a SnS-type SnSiSSe monolayer with Si and Se on top and Sn and S on the bottom (with no polar displacement, on the polar form's lattice) was studied in DFT-r2SCAN (remark: not checked against measurements; the gap closes away from the polar form, so it's sensitive to the k-mesh), where its energy difference ΔE relative to the polar phase equals 769.64 meV per 4-atom cell. Within r2SCAN+rVV10, SnS-structured monolayer GeSe (at +2% strain along the zigzag axis with the other axis held, in a form that is relaxed from a start with the two planes slid opposite ways, and the metals close together between the chalcogens, on the polar form's lattice) (remark: not checked against measurements) is found to have an energy difference ΔE relative to the polar phase of -62.20 meV per 4-atom cell.